Experimentally, Ag8GeS6 (Pna21) has a band gap of 1.39 eV (single crystal, photocurrent quantum yield spectra). With DD-r2SCANH with spin-orbit coupling, we obtain for argyrodite Ag8GeS6 (on the r2SCAN structure) a theoretical electronic band gap of 1.68 eV. Calculations on Na2O12Se4Zn3 [C2/c] (on the r2SCAN structure) with DD-r2SCANH with spin-orbit coupling yield a theoretical electronic band gap of 6.72 eV. As measured, Al2O3 (R-3c) has a band gap of 8.8 eV (α, 300 K). Calculations on alpha-Al2O3 [R-3c] (on the r2SCAN structure) with HSE06 yield a theoretical electronic band gap of 8.10 eV. As measured, CsCuS6 (P-1) has a band gap of 2.2 eV. With revPBE, we obtain for CsCuS6 (cesium copper sulfide) [P-1] (remark: it relaxed far from the starting structure) a theoretical electronic band gap of 1.43 eV.